[B2GP-PLYP-D3(BJ)//ωB97X-D3(BJ)] gas-phase dissociative electron attachment e⁻ + BH(NMe2)2 → BH(NMe2)⁻ + NMe2 (remark: not checked against measurements): minimum energy thermochemically required for the reaction at 0 K = 4.97 eV
[B2GP-PLYP-D3(BJ)//ωB97X-D3(BJ)] the gas-phase dissociative electron attachment e⁻ + TaHCl4 → TaHCl3⁻ + Cl (remark: not checked against measurements): minimum energy thermochemically required for the reaction at 0 K = 2.48 eV
[CCSD(T)//ωB97X-D3(BJ)] gas-phase ion-pair formation e⁻ + HfBr(NMe2) → HfBr⁺ + NMe2⁻ + e⁻ (remark: not checked against measurements; the spin-orbit correction may lower a closed shell slightly too much): minimum energy thermochemically required for the reaction at 0 K = 10.71 eV
[PBE0-D3(BJ)//ωB97X-D3(BJ)] gas-phase ion-pair formation e⁻ + Al(SiMe3)Cl → Al(SiMe3)⁺ + Cl⁻ + e⁻ (remark: not checked against measurements): minimum energy thermochemically required for the reaction at 0 K = 7.04 eV
[PBE0-D3(BJ)//ωB97X-D3(BJ)] reaction NbOBr(g) + e⁻ → NbO⁺(g) + Br(g) + 2e⁻ (remark: not checked against measurements): minimum energy thermochemically required for the reaction at 0 K = 11.08 eV
[PBE0-D3(BJ)//ωB97X-D3(BJ)] gas-phase dissociative ionization e⁻ + W(tBu)Cl5 → WCl5⁺ + tBu + 2 e⁻ (remark: not checked against measurements): minimum energy thermochemically required for the reaction at 0 K = 9.05 eV
[CCSD(T)//ωB97X-D3(BJ)] gas-phase dissociative electron attachment e⁻ + Se(SMe)2 → Se(SMe) + SMe⁻ (remark: not checked against measurements): minimum energy thermochemically required for the reaction at 0 K = 0.31 eV
[PBE0-D3(BJ)//ωB97X-D3(BJ)] the gas-phase dissociative ionization e⁻ + CFBr2I → CFBrI⁺ + Br + 2 e⁻: minimum energy thermochemically required for the reaction at 0 K = 10.25 eV
[CCSD(T)//ωB97X-D3(BJ)] process MoOCl(OH)(g) + e⁻ → MoO(OH)(g) + Cl⁺(g) + 2e⁻ (remark: not checked against measurements; some of this molecule's thresholds have a large triples correction): minimum energy thermochemically required for the reaction at 0 K = 17.17 eV
[ωB97M-V//ωB97X-D3(BJ)] the gas-phase dissociative ionization e⁻ + HfCl2(OEt) → HfCl2⁺ + OEt + 2 e⁻ (remark: not checked against measurements; a structure keeps a stray imaginary mode): minimum energy thermochemically required for the reaction at 0 K = 12.74 eV
[r2SCAN-D4//ωB97X-D3(BJ)] gas-phase dissociative electron attachment e⁻ + LaMe3 → LaMe2 + CH3⁻ (remark: not checked against measurements): minimum energy thermochemically required for the reaction at 0 K = 2.63 eV
[r2SCAN-D4//ωB97X-D3(BJ)] the gas-phase ion-pair formation e⁻ + Ti(NH2)2(NMe2)2 → Ti(NH2)2(NMe2)⁺ + NMe2⁻ + e⁻ (remark: not checked against measurements): minimum energy thermochemically required for the reaction at 0 K = 8.68 eV